Simulation summary

formula; functional; result
reaction Ta(N(CH3)2)3(NH2)* → Ta(N(CH3)2)3(NH)* + H* on N-terminated ε-TaN(10-11); rev-vdW-DF2; "N-H distance in the transition state (breaking bond) 1.34 Å; magnitude of the transition state's imaginary frequency (rigid slab) 1483 cm-1; net Bader charge on the adsorbate in the transition state -0.30 e; zero-point correction to the forward barrier -0.18 eV"
bond scission of adsorbed N2H4 that gives NH2NH* and H* on molybdenum (321); rev-vdW-DF2; "N-H distance in the transition state (breaking bond) 1.36 Å; magnitude of the transition state's imaginary frequency (rigid slab) 1274 cm-1; net Bader charge on the adsorbate in the transition state -0.39 e; zero-point correction to the forward barrier -0.20 eV"
the reaction NH* + O* → OH* + N* on N/Ti-terminated TiN(100); rev-vdW-DF2; "N-H distance in the transition state (breaking bond) 1.31 Å; H-O distance in the transition state (forming bond) 1.23 Å; magnitude of the transition state's imaginary frequency (rigid slab) 1307 cm-1; net Bader charge on the adsorbate in the transition state -1.35 e; zero-point correction to the forward barrier -0.07 eV"
the reaction Mo(NH2)Cl4* → Mo(NH)Cl4* + H* on Mo/N-terminated β-Mo2N(001); rev-vdW-DF2; "N-H distance in the transition state (breaking bond) 1.38 Å; magnitude of the transition state's imaginary frequency (rigid slab) 1285 cm-1; net Bader charge on the adsorbate in the transition state -1.41 e; zero-point correction to the forward barrier -0.20 eV"